DFT results

| Compound | Space group | Functional | Remark | net spin moment [μB/atom] | experiment |
|---|---|---|---|---|---|
| orthorhombic CaZrO₃ | Pnma | r2SCAN meta-GGA | - | 0.00 | - |
| Nb₄CrSi₃ | I4/mcm | DFT (PBEsol) | - | 0.00 | - |
| TaReSi | Ima2 | r2SCAN meta-GGA | - | 0.00 | - |
| LaRhPdGe₂ | P4/nmm | r2SCAN meta-GGA | - | 0.00 | - |
| GdCuO₂ | R3̄m | r2SCAN+U | - | 0.00 | - |
| Ag2MgGeO4 | Pc | r2SCAN meta-GGA | - | 0.00 | - |
| CaAl₂O₄ | C2 | r2SCAN meta-GGA | - | 0.00 | - |
| GeSiTe₃ | P3̄1m | r2SCAN+rVV10 | - | 0.00 | - |
| Mn5Ir | Cmmm | SCAN | the magnetic order is undecided | 0.48 | - |
| Pm₂RuGa₃ | P6₃/mmc | r2SCAN meta-GGA | 4f moments left out | 0.00 | - |
| Ca₆ZrO₈ | Fm3̄m | r2SCAN meta-GGA | - | 0.00 | - |
| HfV2O6 | C2/m | r2SCAN+U | - | 0.00 | - |
| Sc₂NiS | Cmcm | r2SCAN meta-GGA | - | 0.00 | - |
| FeCo₄ | I4/m | r2SCAN meta-GGA | - | 2.01 | Fe0.2Co0.8 (alloy): saturation moment per atom 1.95 μB |
| Mn₃SiC | R3̄m | r2SCAN meta-GGA | - | 0.00 | - |
| Ba3SiO5 | I4/mcm | r2SCAN+rVV10 | - | 0.00 | - |
| La4Zn2O | Pbam | r2SCAN meta-GGA | the magnetic order is undecided | 0.00 | - |
| NbB | R3̄m | r2SCAN meta-GGA | - | 0.00 | - |
| Ce₂Rh₄Pt₂B | I4/mmm | r2SCAN meta-GGA | - | 0.00 | - |
| paracostibite (CoSbS) | - | r2SCAN+rVV10 | - | 0.00 | - |
| antiperovskite Ba₃SnO | - | r2SCAN+rVV10 | - | 0.00 | - |
| MgI₂·2H₂O | C2/m | r2SCAN+rVV10 | - | 0.00 | - |
| Zr₂NiAl₃ | R3̄m | r2SCAN meta-GGA | - | 0.00 | - |
| Y₆MgSi₂Se₁₄ | P3 | r2SCAN meta-GGA | - | 0.00 | - |
| In₂SnTe | I4̄2d | r2SCAN+rVV10 | - | 0.00 | - |
| Li₈Fe₄O₁₁ | P1 | PBE0 | - | 0.00 | - |
| HgWO₄ | C2/c | r2SCAN meta-GGA | - | 0.00 | - |
| Sr₂PbO₄ | Pbam | r2SCAN+rVV10 | - | 0.00 | - |
| Ti₅Fe₃ | Immm | r2SCAN meta-GGA | - | 0.00 | - |
| Ti₃MoRh₂ | P4/mmm | r2SCAN meta-GGA | - | 0.00 | - |
| Rb₂SiAs₂ | Ibam | r2SCAN meta-GGA | - | 0.00 | - |
| Cu₂Mn₃TiS₈ | R3̄m | r2SCAN meta-GGA | - | 0.79 | - |